DFT results

crystal	symmetry	system	observed	functional	remark	result
LaPtSi	P213, no. 198	-	-	r²SCAN	-	total magnetic moment per atom 0.00 Bohr magnetons per atom
Sr6Cd2O	P21/c, no. 14	-	-	r²SCAN+rVV10	the magnetic order is undecided	largest atomic magnetic moment 0.07 Bohr magnetons; magnetic polarization J 0.00 T; absolute DOS spin polarization at EF 1 %
AgAlSnTe4	I-4, no. 82	-	-	r²SCAN+rVV10	-	calculated bandgap 0.78 eV
Ta4NiB	P4/nbm	(211) surface, no spin	-	r²SCAN	-	surface energy 2.81 J/m^2
ThGa2(110) surface	I41/amd, no. 141	-	-	PBEsol	-	surface energy 1.42 J/m^2
AgV4O10	Cm	start: r²SCAN	-	G0W0@r²SCAN	-	G0W0 quasiparticle weight at the Fermi level (r2SCAN starting point) 0.52; G0W0 band narrowing at the Fermi level (r2SCAN starting point) -8 %; G0W0 occupied bandwidth (r2SCAN starting point) 0.51 eV
RhSnS	P21/c, no. 14	-	-	r²SCAN+rVV10	-	volume 18.5 A^3/atom
In2(CN2)3	R-3c, no. 167	-	-	HSE06	-	calculated bandgap 3.39 eV
Ba2DyBiO6	Fm-3m, no. 225	-	-	HSE06	4f levels left out	calculated bandgap 3.75 eV
MoB3(11-23) surface	R-3m, no. 166	-	-	r²SCAN	-	DFT-r2SCAN adsorption energy of atomic oxygen -1.39 eV; DFT-r2SCAN adsorption energy of atomic nitrogen -0.99 eV; r2SCAN-calculated ΔΔE_ads(N − O) 0.399 eV
La4N3	R-3m, no. 166	-	-	r²SCAN+D4	the magnetic order is undecided	largest atomic magnetic moment 0.03 Bohr magnetons; magnetic polarization J 0.03 T; absolute DOS spin polarization at EF 25 %
rock salt SrSe	-	-	bulk modulus 45 GPa	r²SCAN+rVV10	-	incompressibility 47 GPa